DFT (r2SCAN) gives K<sub>2</sub>Bi(CO<sub>3</sub>)(PO<sub>4</sub>) (P2<sub>1</sub>/m) a V/N of 17.1 Å³ per atom.
DFT (r2SCAN) gives Ti<sub>3</sub>Ni<sub>4</sub>Si<sub>4</sub> (Immm) a V/N of 12.8 Å³ per atom.